DFT results

Crystal	Symmetry	Case	Functional	Remark	Surface energy [J/m²]
Au5Cu	Amm2	(010) face, slab thickness = 4.3 Å	PET-OMat-S (machine-learned potential)	-	0.9
CuGaMn	P-6m2	(11-20) face, slab thickness = 10.2 Å	HSE06	doubtful: it includes the strain energy of another functional's geometry	1.1
AuIr2Mg3Y3	P-62m	(10-10) face, slab thickness = 12.7 Å	MACE-MPA-0 (machine-learned potential)	-	1.1
AgPt4	I4/m	(110) face, slab thickness = 13.3 Å	EAM (force field)	-	2.7
CuMoO4-III	P-1	(001) face, slab thickness = 11.6 Å	HSE06	not the ground state	0.3
AsScSe	Pnma	(001) face, slab thickness = 13.6 Å	HSE06	-	0.7
Ag2AuS2	I4/mmm	(101) face, slab thickness = 3.6 Å	r²SCAN	-	0.4
BaIrRhSn2	P4/nmm	(100) face, slab thickness = 6.9 Å	r²SCAN+SOC	doubtful: it includes the strain energy of another functional's geometry	0.9
HfSi4Ti	Pmma	(110) face, slab thickness = 7.6 Å	r²SCAN+SOC	doubtful: it includes the strain energy of another functional's geometry	1.7
Rh2Si	Pnma	(100) face, slab thickness = 10.7 Å	PBEsol	-	2.6
MgS2Zn	Pnma	(001) face, slab thickness = 20.6 Å	PET-OMat-S (machine-learned potential)	-	0.4
RbPtO6I	P312	(11-20) surface, 7.8 Å film	r²SCAN	-	1.1
Al6MnSi2	P-62m	(10-10) face, slab thickness = 17.7 Å	BEEF-vdW	doubtful: it includes the strain energy of another functional's geometry	1.1
cubic Ba2CaO6W	-	(110) face, slab thickness = 11.8 Å	r²SCAN+rVV10	-	1.3
CoFeMnTi	F-43m	(110) face, slab thickness = 6.1 Å	SevenNet-0 (machine-learned potential)	-	1.6
CoHfMoTi	F-43m	(110) face, slab thickness = 4.4 Å	MACE-MPA-0 (machine-learned potential)	-	1.9
I2Pb3S2	C2/m	(110) face, slab thickness = 12.3 Å	r²SCAN	-	0.2
Mg3Gd2Ni2	Cmmm	(110) surface, 11.4 Å film	HISS	doubtful: it includes the strain energy of another functional's geometry	1.1
Cu5Pd2Rh	I4/mmm	(100) face, slab thickness = 3.8 Å	r²SCAN	-	1.8
Au4LaMg2Zn	R-3m	(11-20) face, slab thickness = 9.0 Å	HSE06	doubtful: it includes the strain energy of another functional's geometry	0.9
Al3MnSi2Y3	P-62m	(10-10) face, slab thickness = 5.9 Å	HSE03	not the ground state; doubtful: it includes the strain energy of another functional's geometry	1.4
Au4Nb	I4/m	(100) face, slab thickness = 9.6 Å	HSE06	doubtful: it includes the strain energy of another functional's geometry	1.6
VW	P4/nmm	(001) face, slab thickness = 12.2 Å	rev-vdW-DF2	doubtful: it includes the strain energy of another functional's geometry	4.2
Cd3Hg2S3Se2	C2	(100) face, slab thickness = 14.1 Å	HSEsol	doubtful: it includes the strain energy of another functional's geometry	0.6